DFT results

formula; symmetry; case; method; remark; D(E) averaged from about 0.2 eV below to about 0.2 eV above EF [states/eV per atom]
TaSSe; P63mc, #186; 2D slab, 3 layers thick; PBE+D3(BJ); -; 0.793
lanthanum iron silicide (LaFeSi); P4/nmm, #129; (100) face, 8.1 Å thin film; PBEsol; doubtful; 1.206
(001)-oriented C54 titanium disilicide surface; Fddd, #70; 4.3 Å thin film; PBEsol; -; 0.800
iron nickel telluride (FeNiTe2); P-3m1, #164; (11-20) face, 7.8 Å thin film; PBE; doubtful; 0.868